[r2SCAN0] Sr7CrSn8F48 (space group I4/mmm): ΔHf = -3.33 eV atom⁻¹
[LDA] ScAgSr2O4 (space group #123): elastic shear modulus = 30 GPa, elastic modulus (E) = 82 GPa
[r2SCAN] ScBiO4 (space group #109): theoretical density = 6.79 g/cm^3, decomposition energy ΔEd (compound minus competing phases) = 42 meV per atom, cohesion energy = 5.04 eV atom⁻¹
[r2SCAN+rVV10] Th2Mg3Cd (space group P63/mmc): V/N = 25.5 Å³/atom
[r2SCAN+rVV10] PdMgCa (space group #62), (210)-oriented surface: specific surface energy = 0.96 J/m^2
[HSE06] PbCN2 (space group Pnma): theoretical Eg^dir = 2.87 eV
[HSE06] Mg3B2O6 (space group #58): theoretical E_gap = 7.27 eV
[HSE06] orthorhombic GaLuO3: theoretical E_gap = 5.74 eV
[PBEsol] MnP-type PtGe (space group #62): net spin moment = 0.00 μB/atom
[r2SCAN] Ag4MgSc3 (space group #123), (111)-oriented surface: specific surface energy = 1.23 J/m^2
[HSE06] Pr7ScNb8O32 (space group C2): V/N = 13.3 Å³/atom
[r2SCAN] HfZn8Si7Sb16 (space group I-4), (103) surface (remark: may be polar): specific surface energy = 0.64 J/m^2
[r2SCAN] Al3Zr4 (space group #191), (11-22)-oriented surface: specific surface energy = 2.04 J/m^2
[r2SCAN] rhombohedral perovskite AlBiO3: static k value = 47.7 [experiment: static permittivity = 94.2 (rhombohedral, ceramic, 298 K)]
[r2SCAN] AlNi2Gd2 (space group #71): V/N = 18.9 Å³/atom
[r2SCAN+rVV10] GaCoLu (space group #62): maximum on-site magnetic moment = 1.30 Bohr magnetons, μ0M = 0.00 T, magnitude of the spin polarisation P at the Fermi energy = 0.00 %, magnetic energy difference ΔE = E_other − EFM (lowest-energy other order) = -66 meV per magnetic atom